PET-MAD-S 1.6 (machine-learned potential) gives Cd substituting for Zn (site 2 of 3) in Ca2Zn4Ga3Al (space group P-4m2) (1 in 16) a substitutional energy of 0.3 eV.
r2SCAN+rVV10 gives CaSn2S5 (space group Pmmn) a theoretical min. direct gap of 1.577 eV.
mBJ predicts that BaSrAl4S4Se4 (space group C222, no. 21) has an average electron effective mass of 0.64 m_e.
PBEsol predicts that a (100)-oriented surface of Tl2ZnF4 (thallium zinc fluoride) (space group I4/mmm, no. 139) (film thickness 10.3 Å) has an E_vac − E_VBM of 6.1 eV.